Calculated properties

We ran LDA on BAlN2 (space group P3m1) and found that its calculated band gap is 3.8 eV.